{"formula": "iridium", "sg": "#225", "case": "random distribution of Ar on the Ir sublattice, defect-to-lattice-site ratio 5.8:100", "xc": "PBEsol", "shortest Ar–Ar distance [Å]": 2.52, "minimum interatomic distance r_min for Ar-Ir pairs [Å]": 2.64, "shortest Ir–Ir distance [Å]": 2.54}